{"formula": "SnGeSeTe", "case": "two-dimensional (2D) nanosheet", "xc": "DFT-LDA", "remark": "doubtful", "electron affinity [eV]": 3.52}
{"formula": "InGaS₂", "case": "two-dimensional (2D) nanosheet, under an in-plane biaxial strain of -3%", "xc": "PW91", "remark": "doubtful", "electron affinity [eV]": 4.13}